Calculated properties

1. 4H-SiC (space group P63mc), B on C's site, 4H polytype, quasi-cubic (k) C site, neutral, 1 unpaired electron, 1e20 defects/cm³: PBEsol (partly with r²SCAN force constants) + T-matrix and Boltzmann transport (remark: the same calculation in r2SCAN missed its lab check; leaves out scattering by the defect's spin or reorientation; rough, as its electronic state depends on the k-points; the force constants are rough; sensitive to a small gap between the defect's levels) lattice thermal conductivity perpendicular to the c axis at 300 K 236 W/mK, lattice contribution to the thermal conductivity in the c direction at 300 K 228 W/mK